Computed values

We ran r²SCAN on Mg₃Ir₃Cu₂B in P6̄2m, No. 189 and found that its reflectance (450 nm) is 47 %, its reflectance (550 nm) is 49 %, its reflectance (633 nm) is 50 % and its reflectance (650 nm) is 49 %. We ran r2SCAN+rVV10 on TlTbMgBr₆ in P3̄1c, No. 163 and found that its electron density of states mass is 1.1 m_e, its effective density of conduction states at 300 K is 2.7e+19 per cm³, its distance to the next conduction band is 0.03 eV, its hole mass is 0.87 m_e, its hole density of states mass is 0.83 m_e and its effective density of valence states at 300 K is 1.9e+19 per cm³.